Simulation summary

crystal	system	theory	remark	result
low quartz (O2Si)	Al–H complex (Al_Si–H_i), charge 0, atom: O with 1 H at 0.98 Å, 1 Si at 1.69 Å and 1 Al at 1.89 Å, 1.0 Å from the defect	r2SCAN	-	Bader charge of O (ground state) -1.54 e; change in the Bader charge of O (from the perfect crystal) 0.08 e
bare C54-TiSi2(001)	reaction MoOCl4 → MoOCl2* + Cl* + Cl* (in which further bonds part too), 1.57 nm² cell, gas at 10 Pa	transition-state theory on rev-vdW-DF2//r²SCAN+rVV10	this method missed its lab check on sticking probabilities; a lower, reacted state exists; an upper limit; no saddle was found; other bonds change too; the slab has a lower form	log10 of the net rate per site in s⁻¹, ignoring competing reactions (150 °C) 4.2; log10 of the net rate per site in s⁻¹, ignoring competing reactions (250 °C) 4.2; log10 of the net rate per site in s⁻¹, ignoring competing reactions (350 °C) 4.1; log10 of the net rate per site in s⁻¹, ignoring competing reactions (450 °C) 4.1